Relaxed structures from a DFT study of Ni on Si's site at the C core of the Frank partial of vacancy type in SiC (P63mc)

They can include metastable forms and reference structures, such as a clean host or a free molecule. Learned potentials proposed many of the starting structures, and made any amorphous part.

The defect in the dipole's cell (C360NiSi359, charge -1, net moment 1 μB), relaxed in r2SCAN:
720
Lattice="15.9459 -19.0004 0.0069 16.0182 19.0004 0.1043 0 0 12.3107" pbc="T T T"
Si 21.26 -10.869 0.046
Si 15.993 -5.932 0.049
C 19.489 -6.539 0.059
Si 21.243 -5.862 0.065
C 16.048 -4.062 0.078
C 21.262 -3.996 0.081
Si 12.575 -3.356 0.063
Si 17.808 -3.437 0.089
C 17.888 -1.564 0.126
C 12.727 -1.529 0.131
Si 16.148 -0.938 0.127
Si 21.366 -0.913 0.135
C 8.974 2.847 0.107
Si 5.365 3.017 0.052
C 14.289 3.403 0.126
C 19.489 3.422 0.135
Si 10.719 3.73 0.121
Si 21.245 3.991 0.132
Si 16.027 4.053 0.125
C 10.684 5.595 0.096
Si 7.104 5.766 0.067
C 16.007 5.927 0.104
C 21.272 5.85 0.096
Si 12.452 6.366 0.098
Si 17.768 6.572 0.1
C 7.125 7.671 0.059
C 12.468 8.247 0.082
Si 10.661 8.679 0.074
Si 15.992 9.078 0.079
Si 11.02 -0.898 0.153
C 11.026 0.894 0.199
C 16.127 0.927 0.155
Si 14.387 1.542 0.156
Si 19.539 1.552 0.197
C 21.276 0.916 0.284
Si 9.194 0.986 0.273
C 25.256 0.462 1.343
Si 7.992 -5.246 1.434
C 8.037 -3.36 1.351
C 16.758 -16.745 1.506
C 18.603 -14.175 1.549
C 13.228 -14.04 1.509
Si 15.027 -13.487 1.527
C 15.042 -11.569 1.546
C 9.73 -11.107 1.511
Si 13.287 -10.828 1.533
C 13.274 -8.939 1.544
C 7.949 -8.399 1.49
Si 11.523 -8.162 1.525
C 11.54 -6.285 1.533
C 6.179 -5.676 1.474
C 2.622 -2.915 1.462
Si 4.46 -2.27 1.452
Si 24.234 -1.104 1.532
C 4.337 -0.4 1.479
Si 0.751 0.326 1.475
Ni 6.203 0.472 1.504
Si 27.18 0.529 1.485
C 6.314 2.541 1.548
Si 2.641 2.897 1.521
Si 20.386 -13.467 1.573
C 20.392 -11.548 1.584
Si 18.602 -10.978 1.569
C 18.599 -9.082 1.578
C 23.929 -8.742 1.597
Si 16.833 -8.452 1.569
Si 22.123 -8.299 1.593
C 16.854 -6.565 1.587
C 22.125 -6.431 1.602
Si 18.619 -5.933 1.6
Si 13.354 -5.844 1.567
Si 23.872 -5.71 1.594
C 18.659 -4.061 1.623
C 13.422 -3.996 1.602
C 23.85 -3.889 1.59
Si 15.2 -3.424 1.62
Si 20.407 -3.402 1.628
Si 9.851 -3.06 1.552
Si 25.504 -2.978 1.587
C 29.107 -2.938 1.57
C 30.863 -0.307 1.564
C 27.358 2.518 1.568
Si 29.181 3.024 1.589
Si 8.003 3.34 1.621
Si 23.873 3.799 1.571
C 8.036 5.249 1.612
C 23.929 5.643 1.583
C 13.367 5.833 1.64
C 18.638 5.932 1.643
Si 25.751 5.998 1.599
Si 9.771 6.1 1.628
Si 15.121 6.532 1.639
Si 20.413 6.51 1.632
C 9.8 7.985 1.615
Si 7.983 8.38 1.6
C 15.124 8.419 1.622
C 20.418 8.391 1.613
Si 23.994 8.717 1.6
Si 13.329 8.936 1.618
Si 18.657 9.082 1.616
C 13.322 10.837 1.6
C 18.647 10.98 1.601
Si 11.515 11.295 1.595
Si 22.209 11.417 1.596
Si 16.862 11.634 1.599
C 11.5 13.211 1.585
C 16.844 13.55 1.584
Si 13.221 14.085 1.579
Si 18.643 14.18 1.581
Si 14.968 16.753 1.567
C 15.297 -1.559 1.662
C 20.501 -1.542 1.667
C 10.011 -1.233 1.703
Si 13.568 -0.928 1.672
Si 18.742 -0.936 1.669
C 13.563 0.916 1.697
C 18.698 0.928 1.724
Si 11.814 1.487 1.722
Si 16.959 1.561 1.696
C 11.671 3.305 1.664
C 16.893 3.437 1.667
C 22.088 3.36 1.676
Si 13.402 3.98 1.661
Si 18.638 4.056 1.669
C 8.777 -0.193 1.871
Si 22.166 1.515 1.863
C 7.429 -0.705 2.276
Si 24.475 1.274 2.828
Si 7.227 -2.545 2.855
C 14.027 -16.692 3.024
Si 15.86 -16.095 3.044
Si 12.379 -13.302 3.049
Si 8.855 -7.864 3.027
C 8.852 -5.974 2.997
Si 5.33 -4.934 3.009
C 5.371 -2.988 2.981
C 1.663 -0.319 3.014
Si 3.513 0.306 2.984
C 3.56 2.262 3.05
C 15.904 -14.167 3.066
Si 17.704 -13.543 3.086
C 17.714 -11.623 3.104
C 12.384 -11.39 3.068
Si 15.942 -10.967 3.091
Si 21.261 -10.868 3.129
Si 10.638 -10.578 3.053
C 15.941 -9.072 3.102
C 21.256 -8.982 3.129
C 10.608 -8.692 3.058
Si 14.185 -8.372 3.089
Si 19.477 -8.426 3.122
Si 24.803 -8.04 3.136
C 14.211 -6.497 3.105
C 19.489 -6.539 3.137
C 24.805 -6.169 3.133
Si 15.993 -5.932 3.127
Si 21.244 -5.862 3.143
Si 10.679 -5.596 3.068
Si 26.527 -5.271 3.13
C 10.74 -3.737 3.101
Si 12.572 -3.355 3.141
Si 22.999 -3.316 3.128
C 26.496 -3.342 3.125
Si 28.159 -2.337 3.104
C 23.162 -1.419 3.102
C 28.048 -0.273 3.05
Si 29.945 0.354 3.096
Si 5.371 2.998 3.059
C 24.692 3.092 3.09
Si 26.539 3.321 3.115
C 5.352 4.948 3.116
C 26.597 5.242 3.136
Si 7.106 5.763 3.141
Si 23.071 6.327 3.132
C 7.124 7.67 3.14
C 23.075 8.198 3.137
Si 21.323 8.958 3.148
C 10.667 10.561 3.137
C 21.309 10.846 3.137
C 15.978 10.979 3.142
Si 14.178 11.55 3.137
Si 19.546 11.594 3.137
C 14.15 13.49 3.122
C 19.54 13.513 3.122
Si 15.933 14.188 3.12
C 15.898 16.115 3.108
Si 17.726 16.756 3.102
C 16.049 -4.062 3.154
C 21.262 -3.996 3.159
Si 17.808 -3.437 3.166
C 17.888 -1.564 3.202
C 12.718 -1.528 3.21
Si 11.006 -0.899 3.234
Si 16.148 -0.938 3.202
Si 21.366 -0.912 3.212
C 16.127 0.927 3.23
Si 14.387 1.543 3.229
C 8.97 2.846 3.167
C 14.29 3.403 3.203
C 19.489 3.422 3.213
Si 10.718 3.73 3.192
Si 21.245 3.991 3.21
Si 16.027 4.054 3.202
C 10.683 5.595 3.171
C 16.007 5.927 3.182
C 21.272 5.85 3.173
Si 12.452 6.366 3.176
Si 17.768 6.572 3.178
C 12.468 8.247 3.16
C 17.769 8.464 3.159
Si 10.661 8.679 3.152
Si 15.992 9.077 3.158
C 11.026 0.893 3.274
Si 9.2 0.99 3.344
Si 19.539 1.552 3.275
C 21.276 0.916 3.362
Si 6.195 0.357 4.278
C 8.032 -3.363 4.449
C 25.256 0.462 4.422
Si 7.993 -5.247 4.52
C 2.635 -2.893 4.538
Si 4.471 -2.286 4.516
C 4.424 -0.337 4.521
Si 0.764 0.326 4.549
C 16.765 -16.746 4.583
C 18.605 -14.183 4.626
C 13.227 -14.04 4.587
Si 15.026 -13.488 4.605
C 15.041 -11.569 4.624
C 9.73 -11.107 4.589
Si 18.603 -10.982 4.649
Si 13.287 -10.828 4.611
C 13.274 -8.939 4.621
Si 16.834 -8.454 4.647
C 7.949 -8.399 4.566
Si 11.523 -8.162 4.602
C 11.541 -6.286 4.608
Si 13.356 -5.845 4.643
C 6.179 -5.677 4.553
Si 9.843 -3.046 4.637
C 29.11 -2.936 4.648
Si 24.234 -1.104 4.61
C 30.872 -0.306 4.644
Si 27.18 0.529 4.564
C 6.301 2.355 4.594
C 27.358 2.518 4.647
Si 2.649 2.89 4.585
Si 23.873 3.799 4.649
Si 14.972 16.755 4.644
Si 20.389 -13.48 4.652
C 20.393 -11.558 4.667
C 18.601 -9.085 4.656
C 23.929 -8.744 4.675
Si 22.124 -8.299 4.671
C 16.855 -6.566 4.664
C 22.125 -6.432 4.68
Si 18.619 -5.934 4.678
Si 23.873 -5.71 4.672
C 18.659 -4.062 4.701
C 13.424 -3.997 4.676
C 23.85 -3.889 4.668
Si 15.202 -3.424 4.696
Si 20.407 -3.402 4.705
Si 25.503 -2.978 4.666
C 15.3 -1.559 4.736
C 20.501 -1.542 4.744
Si 13.574 -0.927 4.745
Si 18.742 -0.936 4.746
Si 29.18 3.024 4.668
Si 8.017 3.299 4.689
C 11.67 3.306 4.738
C 16.892 3.437 4.745
Si 13.402 3.98 4.738
Si 18.638 4.056 4.747
C 8.023 5.215 4.687
C 23.929 5.643 4.66
C 13.367 5.833 4.718
C 18.638 5.932 4.721
Si 25.751 5.998 4.677
Si 9.77 6.089 4.704
Si 15.121 6.532 4.717
Si 20.412 6.51 4.71
C 9.797 7.976 4.693
Si 7.982 8.377 4.678
C 15.124 8.419 4.7
C 20.418 8.391 4.691
Si 23.993 8.717 4.677
Si 13.329 8.936 4.696
Si 18.657 9.082 4.694
C 13.323 10.837 4.679
C 18.648 10.98 4.68
Si 11.515 11.295 4.674
Si 22.208 11.417 4.674
Si 16.864 11.636 4.677
C 11.501 13.211 4.663
C 16.849 13.558 4.662
Si 13.222 14.086 4.657
Si 18.651 14.184 4.657
C 9.991 -1.211 4.796
C 13.568 0.917 4.77
C 18.697 0.928 4.801
Si 11.821 1.489 4.795
Si 16.959 1.561 4.772
C 22.087 3.36 4.754
Si 22.166 1.515 4.941
C 8.784 -0.12 4.971
C 7.356 -0.605 5.366
Si 7.213 -2.501 5.927
Si 24.474 1.275 5.906
C 14.031 -16.692 6.102
Si 15.865 -16.095 6.121
C 15.906 -14.169 6.144
Si 12.378 -13.302 6.127
C 12.383 -11.39 6.146
Si 10.638 -10.579 6.131
C 10.609 -8.694 6.135
Si 8.857 -7.867 6.104
C 8.857 -5.981 6.073
Si 10.682 -5.596 6.142
Si 5.334 -4.933 6.087
C 5.369 -2.979 6.057
C 1.7 -0.317 6.086
C 28.052 -0.272 6.129
Si 3.537 0.322 6.078
C 3.566 2.254 6.129
Si 5.374 2.942 6.143
Si 17.705 -13.549 6.163
C 17.715 -11.628 6.181
Si 15.942 -10.969 6.168
Si 21.263 -10.874 6.206
C 15.942 -9.074 6.18
C 21.259 -8.986 6.207
Si 14.186 -8.373 6.167
Si 19.479 -8.428 6.2
Si 24.803 -8.041 6.214
C 14.212 -6.497 6.182
C 19.49 -6.541 6.215
C 24.806 -6.169 6.21
Si 15.994 -5.933 6.204
Si 21.244 -5.862 6.221
Si 26.527 -5.27 6.208
C 16.049 -4.063 6.231
C 21.262 -3.996 6.237
C 10.747 -3.738 6.172
Si 12.577 -3.355 6.216
Si 17.809 -3.437 6.244
Si 22.998 -3.315 6.206
C 26.497 -3.341 6.203
Si 28.161 -2.335 6.182
C 23.161 -1.419 6.179
Si 29.952 0.355 6.174
C 24.692 3.092 6.168
Si 26.538 3.322 6.193
C 5.367 4.897 6.181
C 26.597 5.243 6.214
C 10.682 5.592 6.249
Si 7.111 5.746 6.219
Si 23.071 6.327 6.21
C 7.126 7.656 6.216
C 12.468 8.246 6.238
C 23.075 8.198 6.214
C 17.769 8.465 6.237
Si 10.659 8.675 6.23
Si 21.323 8.958 6.226
Si 15.993 9.078 6.236
C 10.667 10.559 6.214
C 21.31 10.847 6.216
C 15.979 10.982 6.22
Si 14.18 11.551 6.214
Si 19.547 11.596 6.215
C 14.154 13.493 6.199
C 19.544 13.517 6.2
Si 15.938 14.191 6.198
C 15.907 16.119 6.186
Si 17.737 16.758 6.184
C 17.889 -1.565 6.279
C 12.734 -1.53 6.282
Si 11.029 -0.897 6.306
Si 16.149 -0.938 6.278
Si 21.365 -0.912 6.29
C 16.128 0.927 6.307
Si 14.389 1.543 6.306
C 8.971 2.842 6.252
C 14.289 3.403 6.281
C 19.489 3.422 6.291
Si 10.723 3.73 6.271
Si 21.244 3.991 6.288
Si 16.027 4.053 6.28
C 16.007 5.927 6.26
C 21.272 5.85 6.251
Si 12.452 6.366 6.253
Si 17.768 6.572 6.256
C 11.056 0.897 6.355
C 21.275 0.916 6.44
Si 9.241 0.994 6.428
Si 19.539 1.551 6.352
C 8.044 -3.364 7.514
Si 6.266 0.312 7.506
C 25.256 0.462 7.499
C 7.95 -8.4 7.643
C 6.183 -5.671 7.631
Si 8 -5.246 7.59
C 2.643 -2.889 7.619
Si 4.485 -2.289 7.606
C 4.47 -0.335 7.611
Si 0.786 0.328 7.63
Si 27.181 0.529 7.64
C 16.773 -16.747 7.66
C 18.609 -14.189 7.702
C 13.227 -14.039 7.664
Si 15.026 -13.488 7.682
Si 20.398 -13.503 7.727
C 15.041 -11.57 7.701
C 20.399 -11.574 7.738
C 9.73 -11.107 7.666
Si 18.606 -10.989 7.724
Si 13.287 -10.829 7.689
C 18.604 -9.089 7.733
C 13.275 -8.939 7.699
Si 16.836 -8.456 7.725
Si 22.125 -8.3 7.748
Si 11.524 -8.163 7.678
C 16.856 -6.567 7.742
C 11.542 -6.286 7.684
Si 13.357 -5.845 7.721
Si 23.873 -5.709 7.749
C 23.85 -3.889 7.745
Si 9.858 -3.056 7.709
Si 25.503 -2.977 7.743
C 29.113 -2.934 7.725
Si 24.234 -1.104 7.687
C 30.887 -0.305 7.719
C 6.321 2.318 7.689
C 27.359 2.519 7.724
Si 2.654 2.888 7.674
Si 29.181 3.025 7.745
Si 23.872 3.799 7.726
C 23.929 5.643 7.738
C 11.502 13.211 7.74
C 16.852 13.561 7.74
Si 13.224 14.087 7.735
Si 18.655 14.187 7.738
Si 14.978 16.757 7.723
C 23.93 -8.747 7.752
C 22.126 -6.432 7.757
Si 18.619 -5.934 7.755
C 18.659 -4.062 7.778
C 13.426 -3.997 7.753
Si 15.203 -3.424 7.773
Si 20.406 -3.402 7.783
C 15.305 -1.56 7.814
C 20.5 -1.542 7.822
Si 13.579 -0.928 7.823
Si 18.742 -0.937 7.824
Si 8.025 3.295 7.779
C 11.67 3.307 7.82
C 16.892 3.436 7.822
C 22.087 3.359 7.831
Si 13.402 3.981 7.817
Si 18.637 4.056 7.825
C 8.023 5.209 7.768
C 13.367 5.833 7.796
C 18.638 5.932 7.798
Si 25.75 5.998 7.755
Si 9.771 6.086 7.784
Si 15.122 6.533 7.795
Si 20.412 6.51 7.787
C 9.797 7.974 7.771
Si 7.982 8.372 7.756
C 15.124 8.42 7.778
C 20.418 8.392 7.768
Si 23.993 8.717 7.754
Si 13.329 8.936 7.774
Si 18.658 9.083 7.772
C 13.323 10.837 7.756
C 18.649 10.982 7.758
Si 11.515 11.295 7.751
Si 22.21 11.419 7.752
Si 16.866 11.639 7.755
C 10.045 -1.228 7.862
C 13.577 0.916 7.851
C 18.697 0.928 7.879
Si 11.835 1.491 7.878
Si 16.958 1.56 7.851
C 8.835 -0.188 8.02
Si 22.165 1.515 8.018
C 7.482 -0.729 8.348
Si 7.241 -2.506 9.011
Si 24.474 1.275 8.983
C 8.859 -5.984 9.148
C 5.381 -2.967 9.142
C 14.031 -16.691 9.177
Si 15.865 -16.095 9.199
C 15.906 -14.168 9.219
Si 17.705 -13.548 9.24
Si 12.378 -13.302 9.204
C 12.384 -11.39 9.223
Si 15.942 -10.968 9.245
Si 10.639 -10.579 9.208
C 10.61 -8.694 9.212
Si 14.186 -8.373 9.244
Si 8.858 -7.868 9.18
Si 10.684 -5.6 9.221
Si 5.339 -4.924 9.169
C 1.718 -0.314 9.168
C 28.052 -0.272 9.202
Si 3.572 0.33 9.198
Si 29.952 0.355 9.248
C 3.574 2.256 9.216
C 24.692 3.092 9.245
C 17.714 -11.628 9.256
Si 21.263 -10.873 9.278
C 15.942 -9.074 9.257
C 21.259 -8.986 9.281
Si 19.479 -8.428 9.277
Si 24.803 -8.041 9.29
C 14.212 -6.497 9.26
C 19.49 -6.541 9.292
C 24.806 -6.169 9.287
Si 15.994 -5.932 9.282
Si 21.244 -5.862 9.298
Si 26.528 -5.27 9.285
C 16.049 -4.063 9.31
C 21.261 -3.996 9.315
C 10.752 -3.744 9.251
Si 12.58 -3.357 9.294
Si 17.808 -3.437 9.322
Si 22.998 -3.315 9.283
C 26.497 -3.341 9.279
Si 28.161 -2.335 9.258
C 23.161 -1.419 9.257
C 8.963 2.834 9.341
Si 5.384 2.923 9.257
Si 26.539 3.322 9.27
C 5.371 4.89 9.261
C 26.597 5.243 9.292
C 10.68 5.591 9.33
Si 7.11 5.745 9.3
C 16.008 5.927 9.337
C 21.272 5.85 9.329
Si 23.071 6.327 9.287
Si 12.451 6.365 9.332
Si 17.768 6.572 9.334
C 7.126 7.656 9.293
C 12.468 8.246 9.315
C 23.076 8.198 9.292
C 17.769 8.465 9.314
Si 10.659 8.675 9.308
Si 21.323 8.959 9.303
Si 15.993 9.079 9.313
C 10.667 10.559 9.291
C 21.31 10.847 9.293
C 15.98 10.982 9.297
Si 14.18 11.551 9.292
Si 19.549 11.599 9.294
C 14.155 13.494 9.277
C 19.548 13.521 9.279
Si 15.939 14.193 9.277
C 15.91 16.122 9.264
Si 17.742 16.761 9.268
C 17.889 -1.565 9.358
C 12.742 -1.532 9.363
Si 11.041 -0.898 9.385
Si 16.149 -0.939 9.358
Si 21.365 -0.912 9.368
C 11.056 0.897 9.427
C 16.128 0.927 9.388
Si 14.389 1.542 9.389
Si 19.538 1.551 9.43
C 14.289 3.403 9.36
C 19.489 3.422 9.368
Si 10.72 3.728 9.354
Si 21.244 3.991 9.365
Si 16.027 4.053 9.358
C 21.274 0.916 9.517
Si 9.238 0.984 9.504
C 8.054 -3.391 10.587
C 25.256 0.462 10.576
C 16.768 -16.746 10.735
C 13.228 -14.04 10.741
C 9.73 -11.107 10.744
C 7.951 -8.399 10.722
C 6.183 -5.676 10.708
Si 8.002 -5.259 10.669
C 2.643 -2.885 10.7
Si 4.486 -2.268 10.699
Si 0.769 0.327 10.704
Si 27.181 0.529 10.717
C 18.606 -14.182 10.777
Si 15.027 -13.488 10.759
Si 20.389 -13.48 10.798
C 15.042 -11.57 10.778
C 20.393 -11.557 10.806
Si 18.603 -10.982 10.798
Si 13.287 -10.829 10.766
C 18.601 -9.084 10.81
C 13.275 -8.939 10.777
C 23.929 -8.744 10.828
Si 16.834 -8.453 10.802
Si 22.123 -8.299 10.825
Si 11.524 -8.163 10.757
C 16.854 -6.566 10.82
C 22.125 -6.432 10.834
C 11.542 -6.288 10.764
Si 18.619 -5.934 10.833
Si 13.356 -5.845 10.8
Si 23.873 -5.71 10.826
C 13.425 -3.998 10.834
C 23.85 -3.889 10.823
Si 9.858 -3.06 10.784
Si 25.503 -2.977 10.82
C 29.11 -2.936 10.802
Si 24.234 -1.104 10.764
C 4.431 -0.317 10.764
C 30.875 -0.305 10.79
C 6.298 2.378 10.829
C 27.359 2.519 10.801
Si 2.651 2.891 10.762
Si 29.181 3.025 10.821
Si 23.873 3.799 10.804
C 8.022 5.217 10.85
C 23.929 5.643 10.816
Si 25.751 5.998 10.832
C 9.797 7.977 10.849
Si 7.982 8.377 10.832
C 20.418 8.392 10.846
Si 23.994 8.717 10.833
Si 18.658 9.083 10.849
C 13.323 10.837 10.833
C 18.649 10.982 10.834
Si 11.515 11.295 10.828
Si 22.209 11.418 10.829
Si 16.866 11.639 10.833
C 11.501 13.211 10.817
C 16.852 13.561 10.818
Si 13.223 14.086 10.812
Si 18.655 14.19 10.817
Si 14.973 16.756 10.799
C 18.658 -4.062 10.856
Si 15.202 -3.424 10.852
Si 20.406 -3.402 10.861
C 15.303 -1.56 10.895
C 20.5 -1.542 10.9
C 10.032 -1.226 10.93
Si 13.577 -0.928 10.906
Si 18.742 -0.937 10.903
C 13.568 0.916 10.933
Si 16.959 1.56 10.93
Si 8.016 3.303 10.877
C 11.67 3.306 10.899
C 16.892 3.437 10.9
C 22.088 3.359 10.909
Si 13.402 3.98 10.895
Si 18.638 4.056 10.903
C 13.367 5.833 10.873
C 18.638 5.932 10.876
Si 9.769 6.089 10.864
Si 15.121 6.532 10.872
Si 20.413 6.51 10.865
C 15.123 8.419 10.854
Si 13.329 8.936 10.851
C 18.697 0.928 10.958
Si 11.821 1.489 10.961
C 8.821 -0.173 11.066
Si 22.166 1.515 11.096
C 7.459 -0.726 11.294
Si 6.085 0.48 11.352
Si 7.229 -2.519 12.043
Si 24.475 1.274 12.06
C 8.857 -5.984 12.232
Si 5.335 -4.928 12.243
C 5.378 -2.981 12.214
C 1.652 -0.318 12.245
C 14.029 -16.692 12.254
Si 15.863 -16.095 12.276
C 15.906 -14.167 12.297
Si 17.706 -13.544 12.318
Si 12.379 -13.302 12.282
C 17.716 -11.623 12.334
C 12.384 -11.391 12.301
Si 15.942 -10.967 12.322
Si 10.639 -10.579 12.286
C 15.941 -9.073 12.335
C 10.61 -8.694 12.291
Si 14.185 -8.372 12.322
Si 8.857 -7.869 12.261
C 14.211 -6.497 12.339
Si 10.682 -5.6 12.299
C 10.747 -3.743 12.33
Si 28.159 -2.336 12.335
C 23.162 -1.419 12.335
C 28.05 -0.273 12.28
Si 3.488 0.309 12.305
Si 29.948 0.354 12.325
C 3.553 2.269 12.302
C 24.692 3.092 12.323
Si 26.539 3.322 12.347
C 5.345 4.961 12.332
C 15.898 16.115 12.341
Si 17.726 16.756 12.347
C 21.256 -8.982 12.359
Si 19.477 -8.426 12.355
Si 24.803 -8.04 12.368
C 24.806 -6.169 12.365
Si 26.527 -5.271 12.362
Si 22.999 -3.316 12.36
C 26.496 -3.341 12.357
C 26.597 5.242 12.369
Si 23.071 6.327 12.365
C 23.076 8.199 12.37
C 17.769 8.465 12.391
Si 21.323 8.958 12.381
C 10.667 10.561 12.368
C 21.31 10.846 12.37
C 15.978 10.98 12.373
Si 14.179 11.55 12.369
Si 19.548 11.597 12.371
C 14.151 13.49 12.354
C 19.544 13.516 12.356
Si 15.934 14.189 12.355
